Simulation summary

With r2SCAN with semicore states, we obtain for an O atom (bonded to 3 Ga at 1.81 to 1.97 Å) in amorphous In-Ga-Zn oxide (In:Ga:Zn = 1:4:1) (defect-free, quenched sample 3) (remark: such values missed their lab check; a learned potential made the glass) a ¹⁷O QCC (C_Q) of 3.63 MHz.